Ti2Si3C5 (P3m1), at the lattice parameters of Hf2Si3C5 by DFT (r2SCAN) -> hole effective mass mh* harmonically averaged over directions 0.701 m0
nickel niobate (NiNb2O6) (P-1) by DFT (r2SCAN) -> theoretical band gap 2.12 eV [lab value: NiNb2O6 (columbite-type orthorhombic, Pbcn): band gap 2.2 eV]